Simulation summary

Calculations on a (100) slab of tetragonal BaMnPF (space group No. 129) (7.9 Å film) with DFT-HSE06 (remark: doubtful: it includes the strain energy of another functional's geometry) yield a specific surface energy of 0.96 J m⁻².

With DFT-PBEsol, we obtain for a (110) slab of orthorhombic CuInS2 (space group No. 62) (9.2 Å film) a specific surface energy of 0.43 J m⁻².

Calculations on substitutional phosphorus on the copper site (P_Cu) in 3R delafossite YCuO2 (1 in 13) with r2SCAN+rVV10 yield a net magnetic moment of the simulation cell (spin only) of 2 μB and a maximum local spin moment of 0.478 μB.

With DFT-r2SCAN, we obtain for substitutional manganese on the cobalt site (Mn_Co) in tetragonal ScCoAl5 (space group No. 123) (1 in 4) a substitutional energy of 1.42 eV.

With DFT-PBEsol, we obtain for a (100) slab of tetragonal K3OBr (space group No. 127) (18.2 Å film) an electron affinity (EA) of 0.92 eV.

With DFT-PBEsol, we obtain for PtAg3 (space group R-3m) a Debye temperature ΘD from the average sound velocity of 256.1 K.

Calculations on a (001) slab of orthorhombic RaAg2SiSe4 (space group No. 23) (4.2 Å film) with PET-MAD-S 1.6 (machine-learned potential) (remark: doubtful) yield a specific surface energy of 0.41 J m⁻².

Calculations on a (11-20) slab of rhombohedral Mg3La2Zn3 (space group No. 160) (5.0 Å film) with DFT-r2SCAN yield a workfunction of 3.41 eV.

Calculations on the (010) surface of ZrTi4Ir (space group C2/m) (4.5 Å film) with DFT-PBEsol yield a density of electronic states g(E) within roughly 0.2 eV on either side of the Fermi level of 1.571 states/eV per atom.

Calculations on substitutional platinum on the gold site (Pt_Au) in L10 AuCu (1 in 16) with TASK yield a density of electronic states g(E) within roughly 0.4 eV on either side of the Fermi level of 0.245 states/eV per atom.

Calculations on rhombohedral USOCl2 (space group No. 160) with HSE06+D3(BJ) yield a calculated band gap of 3.14 eV.

Calculations on a (11-20) slab of hexagonal Ti4GaC2S (space group No. 187) (7.8 Å film) with DFT-PBEsol yield a workfunction of 3.39 eV.